Simulation summary

At the hybrid DFT (HSE06) level, In3S4 (Fd-3m) (r²SCAN geometry) shows a mean Fermi velocity of 6.62 ×10⁵ m/s.